A 2D slab of InScTe3 (Cmc2_1) (2 layers) was studied in HSE06, where its conduction-band effective mass equals 0.29 m₀.
Cl3IPdRb2 (Amm2) was studied in r2SCAN-L, where its conduction-band effective mass equals 1.05 m₀.